DFT results

[r²SCAN] amorphous mixed oxide of indium, gallium and zinc in the atomic proportions 4:2:3, In atom (bonded to 5 O; to 6 O without the defect; 2.47 Å from the defect) at an O vacancy (charge +2; the missing O was bonded to 2 In, 1 Ga and 1 Zn; nearest metals Ga at 2.0 Å, In at 2.1 Å, In at 2.5 Å, Zn at 2.6 Å and Zn at 3.2 Å) (remark: not checked against measurements; a learned potential made the glass; without the cell's charged background, about 0.2 eV higher per unit of positive charge; with the core hole its sign may differ): In 1s binding energy shift without final-state effects, relative to the In average in the defect-free film = -0.43 eV, initial-state chemical shift of the In 1s XPS binding energy from the same atom's defect-free value = 0.35 eV
[LDA] wurtzite Ga₀.₇₅Sc₀.₂₅N doped with 12.5% Y on the cation sites, zero external stress, random alloy modelled by one Ga₃₀Sc₁₂Y₆N₄₈ SQS, no domain walls (remark: not checked against measurements): piezoelectric stress coefficient e33 = 2.41 C/m2, piezoelectric stress coefficient e31 = -0.67 C/m2, piezoelectric stress coefficient e15 = -0.28 C/m2, effective piezoelectric stress coefficient e31,f of a clamped film = -2.23 C/m2
[RPBE//rev-vdW-DF2] Cu(hfac)2 adsorbed on Al-terminated θ-CuAl2(001) precovered with 1.1 hfac per nm², 1.83 nm² cell, hfac: hexafluoroacetylacetonate (remark: the same calculation in rev-vdW-DF2 missed its lab check on clean surfaces; the surface itself rearranges; the layer rearranges into a higher form than its reference, and a lower one may exist): chemisorption or physisorption energy (negative if bound) = -1.68 eV
[LDA] rutile TiO2, (101) film strained 25% of the way to the lattice of SnO2, space group P21/c, the ideal rutile cell's axes (remark: not checked against measurements; its symmetry isn't settled): lattice constant a = 4.587 Å, unit cell parameter b = 4.595 Å, c-axis length = 2.912 Å, formula-unit volume = 30.68 Å^3, maximum deviation of the cell angles from 90° = 1.1 deg
[transition-state theory on optB88-vdW//r²SCAN+rVV10] dried non-crystalline SiO₂ featuring exposed, strained Si sites and free OH groups at an areal density of 1.4 nm⁻², methylsilane adsorbed, 1.45 nm² periodic slab, gas held at 10 Pa (remark: not checked against measurements; one patch of a glass that a learned potential made; the slab has a lower form): log₁₀ of the equilibrium fractional surface coverage of the undissociated molecule at 250 °C, reactions excluded = -6.4
[r²SCAN+rVV10//rev-vdW-DF2] reaction Ru(C2H5)Cp(CO)2* → Ru(C2H4)Cp(CO)2* + H* on Ru(0001) (remark: the same calculation in rev-vdW-DF2 missed its lab check): activation energy (Ea) relative to the adsorbed reactant state = 0.72 eV, ETS − E(gas-phase reactant) = -2.60 eV
[HSE] hexagonal La2O3 in P-3m1, Al on La's site, in its lowest form at each charge (remark: not checked against measurements): (0/-) charge transition level above the VBM = 4.84 eV, pressure coefficient of ε(0/-1) − EV = 14 meV/GPa, pressure dependence of the (0/-1) level depth below EC, d(EC − ET)/dP = -9 meV/GPa
[LDA] polar o-HfO₂ with 6.25% of the cations replaced by Sr and 3.12% of the O sites left vacant as compensation, (111) layer strained biaxially by +2%, random alloy modelled by a single Hf₃₀Sr₂O₆₂ SQS, no domain walls, long axis as 1 and polarization direction as 3, fluorite taken as the nonpolar reference (remark: not checked against measurements; the polar phase is strongly distorted): piezoelectric stress coefficient e33 = -1.01 C/m2, piezoelectric stress coefficient e31 = -0.95 C/m2, piezoelectric stress coefficient e32 = -1.46 C/m2, piezoelectric stress coefficient e15 = -0.09 C/m2, piezoelectric stress coefficient e24 = 0.52 C/m2
[ωB97M-V//ωB97X-D3(BJ)] gaseous Ru(OAc)⁻, anion of: (acetato)ruthenium: multiplicity of the most stable spin state = 5
[rev-vdW-DF2//r²SCAN+rVV10] hydroxylated monoclinic HfO₂(1̄11) with 2.3×10¹⁴ cm⁻² terminal and 2.3×10¹⁴ cm⁻² bridging OH groups, reaction O-H* + HfCl4 → O-HfCl3* + HCl (first ligand exchange), 1.31 nm² surface cell (remark: not checked against measurements): net reaction energy including product desorption, from separated reactants to separated products = -1.46 eV, reaction energy from separated reactants to adsorbed products, before desorption = -1.73 eV, energy required to desorb the gaseous product = 0.27 eV
[r²SCAN+rVV10] H₂S on suspended monolayer hexagonal BN, coverage 0.74 × 10¹⁴ cm⁻², molecular state: net Bader charge of the adsorbate = 0.00 e, shift in the local vacuum level above the surface upon adsorption = -0.09 eV
[r²SCAN+rVV10] amorphous Si₄₄O₆₆ (SiOₓ, x = 1.5), reaction Si-O + H2O → Si-OH + H-O of one molecule with one Si-O bond, for a single 1.65 Å bond selected for its low transition-state energy, attacked Si coordinated by 3 O and 1 Si, leaving O by 2 Si, Si–O–Si angle 121° (remark: this method missed its lab check on reaction energies; the glass is a bond-switching model): reaction energy relative to the gas-phase molecule and the pristine glass (negative = exothermic) = -0.22 eV